Simulation summary

Formula; System; Functional; Remark; Result
bare RuAl (110) substrate; "surface Ru atom (bonded to 6 Al and 4 Ru, and to Cl of the adsorbate; 0.1 Å above the adsorbate-free surface's top heavy atom; one of 2 alike) beside intact adsorbed SiCl4, coverage 1.00 per nm²"; RPBE ΔSCF on r2SCAN+rVV10 geometries; "its lab check passed, but had no case like this; at best metastable, as a reacted form is lower"; Ru 3d5/2 relative binding energy (substrate line set to zero) -0.02 eV
Mo(110), with half a layer of O in threefold hollows (2×1); Ru atom (bonded to 7 C) of intact adsorbed tricarbonyl(2,3-dimethylbutadiene)ruthenium, coverage 0.89 per nm²; PBEsol ΔSCF on r2SCAN+rVV10 geometries; "not checked against measurements; at best metastable, as a reacted form is lower; less sure for a transition metal in a compound"; core-level Ru 3d5/2 binding-energy shift (relative to Ru bonded to 7 C in gaseous Ru(dmbd)(CO)3, after adding the adsorbate-free surface's work function) -1.49 eV
Ru(0001) with one hcp-bound O atom per four top-layer Ru atoms (2×2 periodicity); Ru atom (bonded to 8 C) of intact adsorbed RuCpEt(CO)2, coverage 0.99 per nm²; PBEsol ΔSCF on r2SCAN+rVV10 geometries; "not checked against measurements; at best metastable, as a reacted form is lower; less sure for a transition metal in a compound"; core-level Ru 3d5/2 binding-energy shift (relative to Ru bonded to 8 C in gaseous RuCpEt(CO)2, after adding the adsorbate-free surface's work function) -1.17 eV
hydroxylated alpha-phase Al2O3 (0001) with 15.3 × 10¹⁴ bridging OH groups per cm²; "Ru atom (in C8H8O2Ru; bonded to 6 C, and to O of the surface) of the adsorbed product of the step Ru(chd)(CO)3 → Ru(chd)(CO)2* + CO (chd = 1,3-cyclohexadiene), coverage 0.73 per nm²"; HSE06 ΔSCF on r2SCAN+rVV10 geometries; "not checked against measurements; the product may have lower forms; less sure for a transition metal in a compound"; core-level Ru 3d5/2 binding-energy shift (relative to Ru bonded to 7 C in gaseous Ru(chd)(CO)3) -1.87 eV
a-SiO2 with OH coverage of 4.1 nm⁻²; "Ru atom (in a molecule with no bond to the surface; bonded to 10 C) of intact adsorbed (2,4-dimethylpentadienyl)(ethylcyclopentadienyl)ruthenium, coverage 0.69 per nm²"; PBEsol ΔSCF on r2SCAN+rVV10 geometries; "not checked against measurements; one small patch, and a learned potential made the glass; the surface is metastable, as it has a lower form; less sure for a transition metal in a compound"; core-level Ru 3d5/2 binding-energy shift (relative to Ru bonded to 10 C in gaseous Ru(EtCp)(dmpd)) 0.21 eV